formula, space group, case, theory, remark, result
CrIr2O6, "P4_2/mnm, #136", -, r2SCAN+U, -, compression modulus 266 GPa
Sr3BP3, P63/m, (12-30) surface, r²SCAN, may be polar, surface energy per unit area 0.55 J/m²
LaSmTa2O8, "P2, #3", -, r²SCAN, -, compression modulus 154 GPa
HgGe3Si4As2, C2, -, r2SCAN+rVV10, -, calculated minimum direct energy gap 0.94 eV
K3As4OBr2Cl4F7, "P1, #1", -, HSE, -, E_form -1.78 eV atom⁻¹
Ag3Au2In, "R32, #155", -, r²SCAN, -, average volume per atom 18.0 Å3/atom
Li2Zr5N7, "C2/m, #12", -, "phonons alone in r2SCAN, at 300 K", -, electron MFP at 300 K from r²SCAN 2.9 nm
Ga4V2O11, "P2_13, #198", -, "a learned potential, harmonic, on a structure that the potential relaxed and DFT didn't", -, "lowest Γ-point optical phonon frequency from a machine-learned potential (negative if imaginary) 30 cm-1; MLIP highest zone-center phonon frequency without the non-analytical correction 1068 cm-1; lowest phonon frequency at cell-doubling wavevectors from a machine-learning potential (negative if imaginary) 29 cm-1; MLIP minimum phonon frequency ω_min (negative if imaginary, otherwise 0) 0 cm-1; highest phonon frequency from a machine-learned interatomic potential 1073 cm-1; first moment of the normalised phonon DOS from a machine-learned potential 408 cm-1"
monoclinic Gd2O3, C2/m, -, "r2SCAN, with HSE06's ε∞", -, ω_max(Γ) with LO–TO splitting 616 cm-1
Ta2V4O9, "P-1, #2", -, r2SCAN+U, -, calculated Kane energy EP of the lowest direct interband transition 0.01 eV; calculated absorption onset relative to the band gap 0.09 eV; 589 nm birefringence 0.453; n(589 nm) 3.18
SrMgH4, "Cmc2_1, #36", -, r2SCAN+rVV10, -, compression modulus 42 GPa
BaLaBiTe, "P4/mmm, #123", -, HSE, -, calculated minimum direct energy gap 0.31 eV
Tc7N, "R-3, #148", -, r²SCAN, -, compression modulus 323 GPa
Rb3MgTiBr9, P-31m, -, "r2SCAN with independent particles and HSE06's gap, where absorption reaches 1 per μm", -, absorption onset (α = 1 μm⁻¹) 2.87 eV
Bi2Ti2O7, "Ima2, #46", -, "r2SCANh, of the electrons alone, at long wavelengths", -, refractive index 2.423; birefringence 0.041
Be3V2O8, "P-4, #81", -, r²SCAN, -, density 3.21 g/cm³; ΔE vs. competing phases 121 meV/atom; cohesive energy Ec 5.93 eV atom⁻¹
ordered Sr0.5Ca0.5NiH3, "Amm2, #38", -, r²SCAN, -, density 3.83 g/cm³; ΔE vs. competing phases 39 meV/atom; cohesive energy Ec 3.18 eV atom⁻¹
LuScTe2Se2, "C2/c, #15", -, r²SCAN, -, E_form -1.45 eV atom⁻¹
ScAsS, "P3m1, #156", -, linear response in PBEsol, -, electron-phonon coupling constant 0.45
SrTe2, P63/mmc, -, HSE06+D3, -, average volume per atom 41.1 Å3/atom
SrPb3Se4, "Pm-3m, #221", "temperature: 900, bands: hse06, carriers: electrons, doping: 19", "strained cells' levels (r2SCAN, without spin-orbit coupling)", -, deformation potential Ξ of the conduction band 1.0 eV
Bi5Pd2Ge3Sb5O30, C2, "gap: own, wavelength: 193, period: 100, width: 30, height: 150", "Meep, on r2SCAN+rVV10", -, wire-grid polarizer extinction ratio at 193 nm 30.3 dB; WGP transmittance at 193 nm 29 %
MgGe3Te4, "R3m, #160", -, r2SCAN+rVV10, -, compression modulus 42 GPa
ScOs2Ga, "Fm-3m, #225", -, r²SCAN, -, net magnetization 0.00 Bohr magnetons per atom